Simulation summary

the reaction Ir(CH2CHCH2)(CO)2* → Ir(CH2CHCH2)(CO)* + CO* on Ir(211)
functional: harmonic transition-state theory on optB88-vdW//rev-vdW-DF2
remark: the same calculation in rev-vdW-DF2 missed its lab check on barriers
log10(k_f/s⁻¹) at 200 °C: 12.6
log10(k_f/s⁻¹) at 300 °C: 12.7
log10(k_f/s⁻¹) at 400 °C: 12.7
log10 of the site-normalized backward rate constant in s⁻¹ at unit coverages, 300 °C: 5.9

RuOF(a) → RuO(a) + F(a) on the Ru(0001) surface with a preadsorbed oxygen density of 7.9 atoms/nm², supercell area of 1.02 nm²
functional: harmonic transition-state theory on r2SCAN+rVV10//rev-vdW-DF2
remark: the same calculation in rev-vdW-DF2 missed its lab check on clean surfaces' barriers; the barrier may be too high, as the path starts above the reactants' lowest state
log10(k_f/s⁻¹) at 200 °C: -1.3
log10(k_f/s⁻¹) at 300 °C: 1.3
log10(k_f/s⁻¹) at 400 °C: 3.0
log10 of the site-normalized backward rate constant in s⁻¹ at unit coverages, 300 °C: 10.0

reaction PhMe* → cyclo[C(CH2)CHCHCHCHCH]* + H* on Mo(110)
functional: harmonic transition-state theory on rev-vdW-DF2
remark: this method missed its lab check on barriers
log10(k_f/s⁻¹) at 200 °C: 11.4
log10(k_f/s⁻¹) at 300 °C: 11.7
log10(k_f/s⁻¹) at 400 °C: 11.9
log10 of the site-normalized backward rate constant in s⁻¹ at unit coverages, 300 °C: 4.2
log10 of the reactive sticking coefficient at 300 °C: 0.0

surface reaction Al(CH3)2(ads) + RhCl3(ads) → Al(CH3)2Cl(ads) + RhCl2(ads) on Rh(111)
functional: harmonic transition-state theory on r2SCAN+rVV10//rev-vdW-DF2
remark: the same calculation in rev-vdW-DF2 missed its lab check on barriers; close to its periodic image, so may depend on the cell's size; only an estimate, as no saddle converged; the slab's lower magnetic state isn't used
log10 of the forward rate constant in s⁻¹ at 200 °C, per site at unit coverages: 11.9
log10 of the forward rate constant in s⁻¹ at 300 °C, per site at unit coverages: 11.8
log10 of the forward rate constant in s⁻¹ at 400 °C, per site at unit coverages: 11.8
log10 of the site-normalized backward rate constant in s⁻¹ at unit coverages, 300 °C: 11.4